Computed values

thermal ALD growth of CoSi2 on Co,Si-terminated CoSi2 (110) with Co(N,N'-diisopropylacetamidinate)2 as the first reactant and SiH2Cl2 as the second, doses: 10 Pa for 2 s then 100 Pa for 10 s, with 5 s purges, iPr-amd: N,N'-diisopropylacetamidinate by a mean-field microkinetic model on r2SCAN+rVV10//rev-vdW-DF2 (worse than guessing on published processes) (remark: this model missed its lab check; the precursor already loosens a ligand as it lands; the model has no sink for the precursor's carbon, so any that stays limits growth; some by-products' volatility is assumed; the precursor may be bound too weakly, as this method favours another spin; no growth of CoSi2, with solid Si3N4 favoured; that may be false, as this functional puts deposition too far uphill) -> net Co loading per cycle at T = 400 °C 0.00 atoms/nm², net Si loading per cycle at T = 400 °C 0.0055 atoms/nm²
thermal ALD of Co on Co(0001) from CoH(PF3)4, then HCOOH, doses: 10 Pa for 2 s then 100 Pa for 10 s, with 5 s purges by a mean-field microkinetic model on r2SCAN+rVV10//rev-vdW-DF2 (worse than guessing on published processes) (remark: this model missed its lab check; no growth of Co, with solid Co2P favoured; that may be false, as this functional puts deposition too far uphill; not yet steady) -> net Co loading per cycle at T = 200 °C 0.15 atoms/nm²